Computed values

Q: What does MS0 give for the yttrium palladium arsenide YPdAs (Pnma, orthorhombic)?
A: The heat of formation is -1.30 eV/atom.